Q: What does r2SCAN+rVV10 shifted to the HSE06 gap give for C26H16N6 (space group P-1)?
A: The index of refraction at 34° to the b-axis for a wavelength of 589 nm is 1.56, the n (λ = 589 nm, E at 36° to c) is 1.97 and the index of refraction at 43° to the a-axis for a wavelength of 589 nm is 2.12.

Q: What does r2SCAN shifted to the HSE06 gap give for CN2Yb (space group Pnma)?
A: The RI at 589 nm (along a) is 2.56, the nb(589 nm) is 2.32 and the n (E ∥ c, λ = 589 nm) is 2.82.

Q: What does r2SCAN+rVV10 shifted to the HSE06 gap give for RbCmS2 (space group P63/mmc)?
A: The refractive index for 589 nm light polarised normal to the c axis is 2.40 and the n (E ∥ c, λ = 589 nm) is 2.23.

Q: What does r2SCAN shifted to the HSE06 gap give for Ac(CN2)Cl (space group P21/m)?
A: The refractive index at 589 nm nearly normal to the ab plane is 1.89, the nb(589 nm) is 1.90 and the index of refraction at 9° to the a-axis for a wavelength of 589 nm is 2.32.

Q: What does r2SCAN shifted to the HSE06 gap give for As2CsNpO8 (space group P-3)?
A: The refractive index for 589 nm light polarised normal to the c axis is 1.75 and the n (E ∥ c, λ = 589 nm) is 1.80.

Q: What does r2SCAN shifted to the HSE06 gap give for Mg2S4Zr (space group Cmcm)?
A: The RI at 589 nm (along a) is 3.04, the nb(589 nm) is 2.98 and the n (E ∥ c, λ = 589 nm) is 2.80.

Q: What does r2SCAN+rVV10 shifted to the HSE06 gap give for Cl4InTl (space group I41/amd)?
A: The refractive index for 589 nm light polarised normal to the c axis is 1.80 and the n (E ∥ c, λ = 589 nm) is 1.81.

Task: estimate the r2SCAN+U+rVV10 shifted to the HSE06 gap result for FMn5O9 (space group P1).
Answer: refractive index along a* (λ = 589 nm) 2.18, index of refraction at 31° to the b-axis for a wavelength of 589 nm 2.74 and n (λ = 589 nm, E at 49° to c) 2.87

Q: What does r2SCAN+U shifted to the HSE06 gap give for CrF4Li (space group P21/c)?
A: The n (λ = 589 nm, E at 14° to c) is 1.53, the nb(589 nm) is 1.53 and the index of refraction at 38° to the a-axis for a wavelength of 589 nm is 1.57.

Task: estimate the r2SCAN+U+rVV10 shifted to the HSE06 gap result for MgMn5Cl12 (space group C2/m).
Answer: refractive index along c* at a wavelength of 589 nm 1.80, nb(589 nm) 1.84 and RI at 589 nm (along a) 1.84

Task: estimate the r2SCAN+rVV10 shifted to the HSE06 gap result for Cd4MnS5 (space group R3m).
Answer: refractive index for 589 nm light polarised normal to the c axis 2.42 and n (E ∥ c, λ = 589 nm) 2.45

Task: estimate the r2SCAN+rVV10 shifted to the HSE06 gap result for Li4Dy3TmTe8 (space group R-3m).
Answer: refractive index for 589 nm light polarised normal to the c axis 3.24 and n (E ∥ c, λ = 589 nm) 2.97